Mn11VB2C2 in Amm2
functional: PBE
magnetic moment: 0.16 Bohr magnetons per atom

MnSrSeO6 in P312, using the SrMnSO6 cell parameters
functional: PBEsol
magnetic moment: 0.33 Bohr magnetons per atom

Ti3FeAgO8 in Cm
functional: r2SCAN
magnetic moment: 0.00 Bohr magnetons per atom

SnIn3Ni12 in P4/mmm
functional: LDA
magnetic moment: 0.12 Bohr magnetons per atom